Calculations on a defect pair of substitutional aluminum on the hafnium site and a hydrogen interstitial defect (Al_Hf–H_i) in monoclinic HfO2 (space group P2_1/c) (charge -2, C1 symmetry, local vibrational mode: the 2nd highest of 3) with DFT-r2SCAN yield a deuterium isotopic shift Δν in the harmonic approximation (D substituted for the defect H) of -360.3 cm-1 and a ν(H)/ν(D) (harmonic, H → D at the defect) of 1.378.

Calculations on wurtzite ZnO with Mg on 66.7% of the cation sites (stress-free, one quasi-random Mg32Zn16O48 cell, uniform polarization reversal through the layered hexagonal structure) with DFT-PBEsol yield a switched charge density along c divided by two (Ps) of 78.2 μC cm⁻².

With ωB97M-V//ωB97X-D3(BJ), we obtain for gaseous Zr(OiPr)⁻ (anion of: isopropoxozirconium) a spin multiplicity of the ground state of 3.

Calculations on a Ge dangling bond back-bonded to three Ge atoms near the GeO2/Ge(001) interface (1.5 Å into the Ge from interface 2, total charge 0, reaction: Ge-H → H in one of that atom's back bonds) with RPBE (remark: one path at one site in one model; not checked against measurements) yield an activation energy of the forward reaction of 0.88 eV, an ETS − EFS of 0.32 eV and a reaction energy of 0.55 eV.

With RPBE//rev-vdW-DF2, we obtain for the surface reaction HI(ads) → H(ads) + I(ads) on Si-terminated NbSi2(10-12) (remark: the surface itself rearranges) a reaction barrier measured from the adsorbed reactant of 0.17 eV and a TS energy vs. gas-phase reactant of 0.26 eV.

With B2GP-PLYP-D3(BJ)//ωB97X-D3(BJ), we obtain for the gas-phase dissociative electron attachment e⁻ + Ir(iPr-amd) → Ir + iPr-amd⁻ (iPr-amd: N,N'-diisopropylacetamidinato) (remark: not checked against measurements; includes a large, rough spin-orbit shift) a thermochemical reaction threshold ΔE(0 K) of 1.51 eV.

Calculations on HfCl4 adsorbed on a full inhibitor layer of benzotriazole (bound by benzotriazole + NH2* → C6H4N3* + NH3; 3.4 per nm²), less one molecule per cell, on amorphous Si3N4, surface groups: 4.3 NH2/nm² + 4.3 NH/nm² (at a gas pressure of 10 Pa, in a 1.16 nm² simulation cell) with transition-state theory on optB88-vdW//r²SCAN+rVV10 (remark: not checked against measurements; one patch of a glass that a learned potential made; the slab has a lower form; with estimated vibrations) yield a log10(equilibrium coverage) of the molecularly adsorbed species at 250 °C, as a fraction of sites and with reactions neglected of -1.3.

Calculations on the reaction Al(N(CH3)2)3* + TiCpCl3* → Al(N(CH3)2)3Cl* + TiCpCl2* on Al-terminated γ-TiAl(110) with r²SCAN+rVV10//rev-vdW-DF2 (remark: this method puts whole depositions too far uphill; the energy of spin polarization is rev-vdW-DF2's; the slab's lower magnetic state isn't used) yield a reaction energy with each species adsorbed separately of -1.06 eV.

Calculations on an isolated pair of neutral Te and Ba atoms (lowest electronic state found, head-on collision, by centre-of-mass energy) with scalar-relativistic r²SCAN (remark: not checked against measurements) yield a r_min at 1000 eV of 0.749 Å and a r_min at 3000 eV of 0.537 Å.

Calculations on iron interstitial migration in 3C-SiC (path: the lowest for long-range travel, charge 0) with DFT-PBEsol (remark: not checked against measurements) yield a diffusion energy barrier of 2.98 eV, a ΔVm (> 0 if the migration barrier rises under compression) of 4.9 Å3, a biaxial strain sensitivity of the activation energy for migration, (001) plane, tension positive, signed minimum over orientations of -120 meV/%, a biaxial strain sensitivity of the activation energy for migration, (001) plane, tension positive, signed maximum over orientations of -54 meV/%, a (∂Em/∂ε)_min over orientations, uniaxial stress along [110], tension positive of -175 meV/% and a highest change in migration barrier per unit tensile strain over all orientations, uniaxial stress along [110] of 48 meV/%.

With r²SCAN+rVV10, we obtain for bis(cyclopentadienyl)dimethylhafnium adsorbed on a full inhibitor layer of butanal (bound by butanal → C4H7O* + ½ H2; 4.0 per nm²) on bare W(110) (1.48 nm² cell) (remark: not checked against measurements) an energy change on adsorption of the intact molecule (negative if bound) of -0.52 eV.

Calculations on H3PO4-mediated Si–O bond scission in the SiO2 model cluster Si(OSiH3)2(OH)-OH in water (3 added explicit waters, c(etchant) = 1 mol/L, along the associative path) with B3LYP-D4/C-PCM (remark: this method missed its lab check) yield a free-energy increase ΔG at 25 °C between the two states identified by ωB97M-V as setting the barrier of 53.7 kJ mol⁻¹.

Calculations on the gas-phase ion-pair formation e⁻ + Co(SiH3)(CO)2 → Co(CO)2⁺ + SiH3⁻ + e⁻ with r²SCAN-D4//ωB97X-D3(BJ) (remark: not checked against measurements; a ground state's spin is unsure) yield a thermochemical reaction threshold ΔE(0 K) of 7.86 eV.

Calculations on an O atom (bonded to 2 Ga; to 2 Ga and 1 Zn without the defect; 2.98 Å from the defect) at interstitial H (charge -1; as a hydroxyl; nearest metals Zn at 2.6 Å, Ga at 2.7 Å, In at 2.7 Å, Zn at 2.8 Å and Ga at 2.8 Å) in InGaZnO4 with an amorphous structure with DFT-r2SCAN (remark: such values missed their lab check; a learned potential made the glass; metals trap two of the electrons, and in HSE06 such forms are almost never as stable as charge +1) yield a ¹⁷O quadrupole coupling constant (C_Q) of -6.96 MHz and an electric-field-gradient (EFG) asymmetry η of 0.15.

With DFT-PBEsol, we obtain for P42/nmc-phase HfO2 with 12.5% Gd and 6.25% Ti cation substitution, compensated by vacancies on 3.12% of the O sites (zero external stress, random alloy modelled by one Hf26Gd4Ti2O62 SQS) (remark: not checked against measurements; the tetragonal cell is distorted, and is tetragonal only on average; nearer to cubic than to tetragonal) an ε∞ (mean) of 5.15.

With ωB97M-V/SMD//B3LYP-D4, we obtain for the aqueous cleavage of the P-O bond of [PH(O)2-OPH(O)2]²⁻ by water (3 additional explicit water molecules, pure water, associative mechanism) (remark: this method missed its lab check; the change with temperature is unreliable; continuum solvation is poor at so high a charge) a Gibbs free energy barrier at 80 °C (largest rise from the reactants or any preceding minimum) of 133.3 kJ mol⁻¹, a decadic logarithm of the Eyring–Polanyi rate per bond in s⁻¹ at 80 °C in neat water of -6.9, a Gibbs free energy barrier at 160 °C (largest rise from the reactants or any preceding minimum) of 145.9 kJ mol⁻¹ and a decadic logarithm of the Eyring–Polanyi rate per bond in s⁻¹ at 160 °C in neat water of -4.6.

With r²SCAN+rVV10, we obtain for the etch step F2(g) → F (on a further H) + F (on the site's neighbour Si), with the surface's Si-H parted, which frees HF (the first reaction of F2 near the Si-Si chain bond of (*Si)(*SiH)2SiF) on Si(110) with a monolayer of H (one on each outermost Si atom) (1.25 nm² surface cell) a zero-point energy correction to the reaction energy relative to the separated reactants of 0.11 eV.

With DFT-PBEsol, we obtain for TiBaO3 (space group P4mm) (tetragonal perovskite structure, in tension along [001], other stresses relaxed) (remark: the same calculation in r2SCAN missed its lab check; in r2SCAN the structure is unstable, or nearly so, even before it's strained; another distortion may set in much earlier; the functionals may not fail in the same way; earlier instabilities weren't tested) an ideal tensile strength (ITS, first local maximum in true stress) of 4.02 GPa.

With LAK with a full core hole on r²SCAN geometries, we obtain for an O atom (neighbours Ga at 1.86 Å (which has 4 O), Zn at 1.93 Å (4 O), Zn at 1.98 Å (4 O), Zn at 2.27 Å (4 O); 2.73 Å from the defect) at an O vacancy (charge 0; the missing O was bonded to 1 Ga and 2 Zn; nearest metals Ga at 1.5 Å, Zn at 1.6 Å, Zn at 1.7 Å, Zn at 3.2 Å and Ga at 3.3 Å) in amorphous oxide with a metal composition of In:Ga:Zn = 1:1:2 (remark: such values missed their lab check; a learned potential made the glass) an E_onset(with defect) − E_onset(without defect) for the same atom's O K-edge absorption of 0.11 eV and an O K-edge XANES centroid shift (same atom, with defect minus without) of -0.08 eV.

Calculations on an O atom (bonded to 3 Ga at 1.84 to 1.93 Å) in a-In-Ga-O (cation ratio In:Ga = 1:5) (defect-free quenched configuration #2) with r²SCAN with semicore states (remark: such values missed their lab check; a learned potential made the glass) yield a ¹⁷O quadrupole coupling constant (C_Q) of 6.05 MHz.

With transition-state theory on optB88-vdW//r²SCAN+rVV10, we obtain for the reaction O-[C3H9Si]* + HfCl4 → O-HfCl3* + [C3H9Si]Cl at a full inhibitor layer of (dimethylamino)trimethylsilane (bound by SiMe3(NMe2) + H* → SiC3H9* + C2H7N; 2.8 per nm²), less one molecule per cell, on OH-covered Cu2O(100) (5.6 bridging OH per nm²), a model for native Cu oxide (at a gas pressure of 10 Pa, in a 1.43 nm² simulation cell) (remark: not checked against measurements; with estimated vibrations) a log10 of the net rate per site in s⁻¹ at 150 °C, ignoring competing reactions of -13.8, a log10 of the net rate per site in s⁻¹ at 250 °C, ignoring competing reactions of -8.7 and a log10 of the net rate per site in s⁻¹ at 350 °C, ignoring competing reactions of -6.3.

Calculations on CaAg2Ge2 (space group I4/mmm) with LAK (remark: not checked against measurements) yield a Fermi surface area (both spin channels included) of 19.3 Å⁻², a ⟨vF⟩ of 9.29 ×10⁵ m/s and a N(EF) of 0.268 states/(eV atom).

Calculations on BEt3 adsorbed on hydroxylated α-Al2O3(0001), with 15.3 bridging OH per nm² (coverage 0.73 per nm², intact) with RPBE-D3//r²SCAN+rVV10 (remark: not checked against measurements) yield an adsorption energy E_ads (negative = exothermic) of -0.78 eV.

With r²SCAN+rVV10, we obtain for the reaction O(surface) + 2 HCl(g) → 2 Cl(surface) + H2O(g) on initially clean, siloxane-terminated α-quartz SiO2(0001) with 2.8 O/nm² replaced by Cl (2 Cl per O) (1.44 nm² surface cell) (remark: not checked against measurements; a rebuilt layer, which a real surface needn't reach) an integral reaction energy at this coverage, averaged from zero coverage of 0.20 eV and an incremental reaction energy, averaged from 1.4 per nm² up to this coverage of 0.16 eV.

With transition-state theory on rev-vdW-DF2//r²SCAN+rVV10, we obtain for the reaction HfCl4 → HfCl4* (between the inhibitors) at a full inhibitor layer of (dimethylamino)trimethylsilane (bound by SiMe3(NMe2) → SiC5H14N* + ½ H2; 2.0 per nm²) on bare Co(0001) surface (at a gas pressure of 10 Pa, in a 1.47 nm² simulation cell) (remark: not checked against measurements; from a constrained structure, not a true saddle; the inhibitors move aside, over an unknown barrier; the top may be a constrained point on the way into the layer; with estimated vibrations) a lg(k/s⁻¹) for the reaction starting from the adsorbed state, 250 °C of 11.0.

Calculations on a normal Si–Si bond close to the interface between a nitrided SiO2 film and a (001)-oriented Si substrate (1.2 Å into the Si from interface 1, total charge +1, reaction: Si-H-Si → Si-Si + H on a nearby anion) with DFT-r2SCAN (remark: one path at one site in one model; not checked against measurements) yield an activation energy of the forward reaction of 2.08 eV, an ETS − EFS of 1.57 eV and a reaction energy of 0.51 eV.

With ωB97M-V//ωB97X-D3(BJ), we obtain for the gas-phase abstraction Pt(MeCp)(CH3)3 + CH3 → Pt(MeCp)(CH2)(CH3)2 + CH4 an Eckart tunneling correction factor for the highest transition state at 100 °C of 12, an Eckart tunneling correction factor for the highest transition state at 200 °C of 4.2, an Eckart tunneling correction factor for the highest transition state at 300 °C of 2.6 and an Eckart tunneling correction factor for the highest transition state at 400 °C of 2.

Calculations on the gas-phase reaction Hf(CH2Ph)Cl3 → HfCl3 + CH2Ph with a collision-limit estimate on ωB97M(2)//PBE0-D3(BJ) (remark: not checked against measurements) yield a log10 of the upper limit to the high-pressure-limit rate constant (s⁻¹) at 200 °C of -13.3, a log10 of the upper limit to the high-pressure-limit rate constant (s⁻¹) at 300 °C of -7.6 and a log10 of the upper limit to the high-pressure-limit rate constant (s⁻¹) at 400 °C of -3.6.

With RPBE on r²SCAN+rVV10 geometries, we obtain for a zero-bias MIM junction of FE Hf0.5Zr0.5O2(001) (Pca2_1) with W(110) on both sides (8 cation planes thick, ordered alloy, bcc W strained to fit the film, abrupt single-domain model, polarization counted from cubic fluorite, with Al in place of all the outermost cations and 1/2 O removed for each outermost cation at its top interface) (remark: not checked against measurements) a change in mean electron barrier of both interfaces on polarization reversal (Pup − P_down) of -0.61 eV and an energy per unit area for upward polarization relative to downward of -0.24 J m-2.

With ωB97M-V/SMD//B3LYP-D4, we obtain for the intermediate in the aqueous cleavage of the Ge-Si bond of Ge(SiH3)(OH)2-SiH3 (a cluster model of SiGe) by HF with HCl (3 further explicit waters, etchant at 1 mol/L, its parts already together, associative path; at this point: adduct) a Wiberg index of the scissile Ge–Si bond to the leaving group of 0.94, an IAO charge on the central Ge atom of 0.87 e, an IAO partial charge of the leaving silicon atom of 0.46 e and a bond order (Wiberg) of the new Ge–F linkage of 0.49.

With r²SCAN+rVV10//rev-vdW-DF2, we obtain for the surface reaction Mo(NH2)I2(ads) + H(ads) → Mo(NH2)I(ads) + HI(ads) on Mo/N-terminated β-Mo2N(001) (remark: the same calculation in rev-vdW-DF2 missed its lab check; the program warned about an electronic state; the barrier may be far too high, as the path may not begin at the reactant's lowest pose; probably too high; only an estimate, as no saddle converged) an Ea relative to separately adsorbed reactants of 2.46 eV.

Calculations on a Zn atom (bonded to 3 O; to 4 O without the defect; 2.56 Å from the defect) at an O vacancy (charge 0; the missing O was bonded to 2 In and 2 Zn; nearest metals In at 1.7 Å, Zn at 2.2 Å, In at 2.4 Å, Zn at 2.6 Å and Zn at 3.3 Å) in a-In-Zn-O (cation ratio In:Zn = 2:1) with LAK on r²SCAN geometries (remark: such values missed their lab check; a learned potential made the glass) yield a nuclear quadrupole coupling constant C_Q of ⁶⁷Zn of 54.8 MHz.